Simulation summary

Crystal & System & Method & Rhodium-oxygen distance in the activated complex (bond being broken) [Å] & Imaginary frequency of the transition state (magnitude, rigid slab) [cm⁻¹] & Total net Bader charge of the adsorbed species in the TS geometry [e] & Zero-point energy correction to the forward activation energy [eV] \\
\hline
reaction Rh(C2H4)2(acac)* → Rh(C2H4)2* + acac* on Rh(111) precovered with 1.3 acac per nm² & 1.57 nm² cell, acac: acetylacetonate & rev-vdW-DF2 & 2.41 & 33 & -0.43 & -0.04 \\